First-principles data

According to r2SCAN+rVV10, a C atom (in C5O5W; bonded to O and W; one of 2 alike) of the adsorbed product of the step W(CO)6 → W(CO)5* + CO* on clean Mo(110) (coverage = 0.89/nm2) (remark: the product may have lower forms) has a length of the C–O bond of 1.14 Å, a length of the C–W bond of 2.03 Å and a height above the topmost non-hydrogen atom of the adsorbate-free surface of 3.8 Å.
At the HSE06 at r2SCAN's lattice level, B on Si's site next to C on Si's site in α-quartz SiO2 in P3221 (charge 0, C1 symmetry) shows a defect bond length d_C-O (shortest) of 1.194 Å and an average distance between the defect B atom and 3 neighboring O atoms of 1.363 Å.
According to r2SCAN+rVV10, a C atom (bonded to O, and to Ru of the surface) of intact adsorbed CO on clean (110) surface of RuAl (coverage = 1.00/nm2) has a length of the C–O bond of 1.15 Å, an adsorbate–surface C–Ru bond length of 1.87 Å and a height above the topmost non-hydrogen atom of the adsorbate-free surface of 2.0 Å.
According to r2SCAN+rVV10, a C atom (in C5MoO5; bonded to O and Mo; one of 5 alike) of the adsorbed product of the step Mo(CO)6 → Mo(CO)5* + CO* on clean Al(111) (coverage = 0.91/nm2) (remark: the product may have lower forms) has a length of the C–O bond of 1.15 Å, a length of the C–Mo bond of 2.05 Å and a height above the topmost non-hydrogen atom of the adsorbate-free surface of 2.9 Å.
At the r2SCAN+rVV10 level, a C atom (in C5HF6O2; bonded to O and 2 C) of reacted hexafluoroacetylacetone (enol) (split into C5HF6O2 (on Ga and O) and H (on O)) on clean β-Ga2O3(010) slab (coverage = 0.73/nm2) (remark: the surface is metastable, as it has a lower form; other products may be lower) shows a length of the C–O bond of 1.22 Å, a shortest C–C bond length of 1.43 Å, an upper end of the C–C bond-length range of 1.57 Å and a height above the topmost non-hydrogen atom of the adsorbate-free surface of 2.2 Å.
According to r2SCAN+rVV10, a C atom (in C5MoO5; bonded to O and Mo; one of 2 alike) of the adsorbed product of the step Mo(CO)6 → Mo(CO)5* + CO* on clean Pt(111) (coverage = 0.94/nm2) (remark: the program warned about the relaxation's electronic state; the product may have lower forms) has a length of the C–O bond of 1.14 Å, a length of the C–Mo bond of 2.05 Å and a height above the topmost non-hydrogen atom of the adsorbate-free surface of 2.7 Å.
At the r2SCAN+rVV10 level, a C atom (in C5HF6O2; bonded to O and 2 C; one of 2 alike) of reacted hexafluoroacetylacetone (enol) (split into C5HF6O2 (on Hf) and H (on O)) on HfO2 (amorphous, 6.7 surface OH per nm²) (coverage = 0.84/nm2) (remark: one small patch, and a learned potential made the glass; other products may be lower) shows a length of the C–O bond of 1.26 Å, a shortest C–C bond length of 1.38 Å, an upper end of the C–C bond-length range of 1.54 Å and a height above the topmost non-hydrogen atom of the adsorbate-free surface of -0.4 Å.
At the r2SCAN+rVV10 level, a C atom (bonded to O and Mo; one of 5 alike) of intact adsorbed Mo(CO)6 on clean m-ZrO2(-111) (coverage = 0.75/nm2) shows a length of the C–O bond of 1.14 Å, a length of the C–Mo bond of 2.11 Å and a height above the topmost non-hydrogen atom of the adsorbate-free surface of 4.0 Å.
According to r2SCAN+rVV10, a C atom (in C5MoO5; bonded to O and Mo; one of 5 alike) of reacted Mo(CO)6 (split into C5MoO5 (on Ge) and CO (on Ge)) on clean (100) surface of germanium with p(2×2) ordering of buckled dimers (coverage = 0.78/nm2) (remark: other products may be lower) has a length of the C–O bond of 1.15 Å, a length of the C–Mo bond of 2.03 Å and a height above the topmost non-hydrogen atom of the adsorbate-free surface of 1.9 Å.
At the r2SCAN+rVV10 level, a C atom (bonded to O and Mo, and to Ni of the surface) of intact adsorbed Mo(CO)6 on bare Pnma-NiSi(010) (shortest cell edge along b) (coverage = 0.89/nm2) (remark: the thin slab distorts; the surface is metastable, as it has a lower form; at best metastable, as a reacted form is lower; a bond of the surface opens) shows a length of the C–O bond of 1.26 Å, a length of the C–Mo bond of 2.13 Å, an adsorbate–surface C–Ni bond length of 1.84 Å and a height above the topmost non-hydrogen atom of the adsorbate-free surface of 1.5 Å.
According to r2SCAN+rVV10, a C atom (in C5HF6O2; bonded to O and 2 C; one of 2 alike) of reacted hexafluoroacetylacetone (enol) (split into C5HF6O2 (on Al) and H (on O)) on clean α-Al2O3(0001) surface (coverage = 0.73/nm2) (remark: other products may be lower) has a length of the C–O bond of 1.26 Å, a shortest C–C bond length of 1.40 Å, an upper end of the C–C bond-length range of 1.55 Å and a height above the topmost non-hydrogen atom of the adsorbate-free surface of 2.7 Å.
According to r2SCAN+rVV10, a C atom (bonded to O and 2 C, and to Si of the surface) of intact adsorbed acetylacetone (enol) on bare Si(100), with buckled dimers (p(2×2)) (coverage 0.85 per nm²) (remark: at best metastable, as a reacted form is lower) has a length of the C–O bond of 1.45 Å, a shortest C–C bond length of 1.50 Å, an upper end of the C–C bond-length range of 1.52 Å, an adsorbate–surface C–Si bond length of 1.95 Å and a height above the topmost non-hydrogen atom of the adsorbate-free surface of 1.6 Å.
At the r2SCAN+rVV10 level, a C atom (in CO; bonded to O, and to Ni of the surface) of reacted Cr(CO)6 (split into C5CrO5 (on Al and Ni) and CO (on Ni)) on clean (110) surface of NiAl (coverage = 1.08/nm2) (remark: other products may be lower) shows a length of the C–O bond of 1.15 Å, an adsorbate–surface C–Ni bond length of 1.75 Å and a height above the topmost non-hydrogen atom of the adsorbate-free surface of 1.7 Å.
According to r2SCAN+rVV10, a C atom (bonded to O and 2 C) of intact adsorbed hexafluoroacetylacetone (enol) on pristine C54 TiSi2(001) (coverage = 0.64/nm2) (remark: the thin slab distorts; the surface is metastable, as it has a lower form) has a length of the C–O bond of 1.31 Å, a shortest C–C bond length of 1.35 Å, an upper end of the C–C bond-length range of 1.52 Å and a height above the topmost non-hydrogen atom of the adsorbate-free surface of 2.9 Å.
According to r2SCAN+rVV10, a C atom (in CO; bonded to O, and to Ru of the surface) of reacted COS (split into CO (on Ru) and S (on Ru)) on Ru(0001), with a quarter layer of O in hcp hollows (2×2) (coverage 0.99 per nm²) (remark: other products may be lower) has a length of the C–O bond of 1.15 Å, an adsorbate–surface C–Ru bond length of 1.89 Å and a height above the topmost non-hydrogen atom of the adsorbate-free surface of 0.8 Å.
At the r2SCAN+rVV10 level, a C atom (bonded to O and Ir of the surface) of reacted CF (split into CO (with O from the slab, on Ir) and F (on Ir)) on p(2×2)-O/Ir(111) (0.25 ML, fcc hollow) (coverage = 0.98/nm2) (remark: other products may be lower) shows an adsorbate–surface C–O bond length of 1.14 Å, an adsorbate–surface C–Ir bond length of 1.85 Å and a height above the topmost non-hydrogen atom of the adsorbate-free surface of 0.8 Å.
According to r2SCAN+rVV10, a C atom (bonded to O and Mo; one of 6 alike) of intact adsorbed Mo(CO)6 on bare a-InGaZnO4 (coverage = 0.86/nm2) (remark: one small patch, and a learned potential made the glass) has a length of the C–O bond of 1.14 Å, a length of the C–Mo bond of 2.07 Å and a height above the topmost non-hydrogen atom of the adsorbate-free surface of 3.4 Å.
According to r2SCAN+rVV10, a C atom (in CO; bonded to O, and to Cu of the surface) of reacted Cr(CO)6 (split into C5CrO5 (on Cu) and CO (on Cu)) on clean Cu(111) (coverage = 1.14/nm2) (remark: other products may be lower) has a length of the C–O bond of 1.14 Å, an adsorbate–surface C–Cu bond length of 1.84 Å and a height above the topmost non-hydrogen atom of the adsorbate-free surface of 1.9 Å.
At the r2SCAN+rVV10 level, a C atom (in C3H5O; bonded to O and C, and to Co of the surface) of reacted EtCOOH (split into C3H5O (on Co and Si) and OH (on Si)) on CoSi2(111) without adsorbates, its outer trilayer consisting of one Co plane between two Si planes (coverage = 0.91/nm2) (remark: other products may be lower) shows a length of the C–O bond of 1.32 Å, a C–C bond length of 1.50 Å, an adsorbate–surface C–Co bond length of 1.87 Å and a height above the topmost non-hydrogen atom of the adsorbate-free surface of 1.4 Å.
According to r2SCAN+rVV10, a C atom (in C5MoO5; bonded to O and Mo, and to 3 Co of the surface; one of 2 alike) of reacted Mo(CO)6 (split into C5MoO5 (on Co) and CO (on Co)) on bare Co(0001) (coverage 1.19 per nm²) (remark: other products may be lower) has a length of the C–O bond of 1.23 Å, a length of the C–Mo bond of 2.44 Å, a minimum adsorbate–substrate bond length d(C–Co) of 1.87 Å, a d_max(C–Co) to the surface of 2.11 Å and a height above the topmost non-hydrogen atom of the adsorbate-free surface of 1.5 Å.
At the r2SCAN+rVV10 level, a C atom (in CO; bonded to O, and to 3 W of the surface) of reacted W(CO)6 (split into C5O5W (on W) and CO (on W)) on clean W(110) (coverage = 0.88/nm2) (remark: other products may be lower) shows a length of the C–O bond of 1.26 Å, a minimum adsorbate–substrate bond length d(C–W) of 1.95 Å, a d_max(C–W) to the surface of 2.37 Å and a height above the topmost non-hydrogen atom of the adsorbate-free surface of 1.4 Å.
At the r2SCAN+rVV10 level, a C atom (in CO; bonded to O, and to 3 Rh of the surface) of reacted Co(CO)3(NO) (split into C2CoNO3 (on Rh) and CO (on Rh)) on clean Rh(111) (coverage = 1.01/nm2) (remark: other products may be lower) shows a length of the C–O bond of 1.18 Å, a minimum adsorbate–substrate bond length d(C–Rh) of 2.06 Å, a d_max(C–Rh) to the surface of 2.07 Å and a height above the topmost non-hydrogen atom of the adsorbate-free surface of 1.4 Å.
At the r2SCAN+rVV10 level, a C atom (in C6MoO6; bonded to O and Mo; 2.2 Å above the adsorbate-free surface's top heavy atom; one of 4 alike) of reacted Mo(CO)6 (turned into C6H2MoNO6 (with NH2 from the slab, on Si)) on amorphous Si3N4 with 4.3 NH2 and 4.3 NH per nm² (coverage 0.86 per nm²) (remark: one small patch, and a learned potential made the glass; the surface is metastable, as it has a lower form; other products may be lower) shows a length of the C–O bond of 1.15 Å and a length of the C–Mo bond of 2.04 Å.
According to r2SCAN+rVV10, a C atom (bonded to O and Ru) of intact adsorbed tricarbonyl(2,3-dimethylbutadiene)ruthenium on clean (100) surface of TiN (coverage = 0.86/nm2) has a length of the C–O bond of 1.17 Å, a length of the C–Ru bond of 1.88 Å and a height above the topmost non-hydrogen atom of the adsorbate-free surface of 2.9 Å.
At the r2SCAN+rVV10 level, a C atom (bonded to O and W, and to O of the surface) of intact adsorbed W(CO)6 on bare MgO(100) (coverage 0.71 per nm²) shows a length of the C–O bond of 1.24 Å, a length of the C–W bond of 2.28 Å, an adsorbate–surface C–O bond length of 1.41 Å and a height above the topmost non-hydrogen atom of the adsorbate-free surface of 1.7 Å.
According to r2SCAN+rVV10, a C atom (bonded to O and Co; one of 2 alike) of gaseous dicarbonyl(cyclopentadienyl)cobalt (CoCp(CO)2) (gas phase, single molecule) has a length of the C–O bond of 1.15 Å and a length of the C–Co bond of 1.71 Å.
At the PBEsol at r2SCAN's lattice level, the (C_O–Mo_In) defect complex in c-indium oxide (defect charge +3, C1 point symmetry) shows a C-O bond distance at the defect site of 1.329 Å.